{"formula": "CeY2Nb3O12", "sg": "C2/c", "xc": "r²SCANh", "enthalpy of formation [eV per atom]": -3.5}
{"formula": "ArXe35", "sg": "P-6m2", "xc": "rev-vdW-DF2", "enthalpy of formation [eV per atom]": -0.2}
{"formula": "PdSe6Ta2", "sg": "Cc", "xc": "r²SCAN+rVV10", "enthalpy of formation [eV per atom]": -0.8}
{"formula": "H4Si2C2OF2", "sg": "Imm2", "xc": "r²SCAN+rVV10", "enthalpy of formation [eV per atom]": -1.4}
{"formula": "H2RbZn", "sg": "P4/mbm", "xc": "r²SCAN+rVV10", "enthalpy of formation [eV per atom]": -0.1}
{"formula": "FePd", "sg": "C2/m", "xc": "DFT (r2SCAN)", "enthalpy of formation [eV per atom]": -0.1}
{"formula": "As2S2Se", "sg": "C2/m", "xc": "r²SCAN+rVV10", "enthalpy of formation [eV per atom]": -0.1}
{"formula": "MgTa2O6", "sg": "Pbcn", "xc": "DFT (r2SCAN)", "enthalpy of formation [eV per atom]": -3.1}
{"formula": "LaBiOS2", "sg": "Pmn21", "xc": "r²SCAN+D4", "enthalpy of formation [eV per atom]": -2.0}
{"formula": "B20 CrGe", "sg": "P213", "xc": "DFT (PBEsol)", "enthalpy of formation [eV per atom]": 0.0}
{"formula": "BrC10Ga5Hf14Sc2", "sg": "P-6m2", "xc": "DFT (r2SCAN)", "enthalpy of formation [eV per atom]": -1.0}
{"formula": "AsRh2Th", "sg": "Pnma", "xc": "DFT (r2SCAN)", "enthalpy of formation [eV per atom]": -1.0}